Simulation summary

When Sr6CN2Te (No. 123) (at 3 GPa) is calculated with mBJ, the computed band gap E_g is 0.64 eV.
When orthorhombic germanium(II) sulfide (+1.2% biaxial strain in the (100) plane) is calculated with revPBE, the computed band gap E_g is 1.34 eV. As measured, unstrained GeS (Pnma) has a band gap of 1.7 eV (approximate value).